{"compound": "SiO2 α-cristobalite (101) with 4.9 Q3 silanols per nm², subsequently modified by adding 0.6 HCl per nm²", "system": "recoil ejection of SiCl from the surface, kick along the outward normal to the group SiCl as a whole, which has 3 Si-O bonds to the surface and whose Si lies 3.51 Å below the highest atom, 1.63 nm² cell at 0 K, one trajectory after a recoil of 41.5 eV", "method": "r²SCAN molecular dynamics", "kinetic energy of SiCl along the surface normal at t = 39.09 fs [eV]": 19.72, "kinetic energy of SiCl along the surface normal at t = 45.03 fs [eV]": 18.57, "kinetic energy of SiCl along the surface normal at t = 52.24 fs [eV]": 17.53, "kinetic energy of SiCl along the surface normal at t = 58.61 fs [eV]": 17.00, "kinetic energy of SiCl along the surface normal at t = 66.24 fs [eV]": 16.63, "kinetic energy of SiCl along the surface normal at t = 72.92 fs [eV]": 16.43}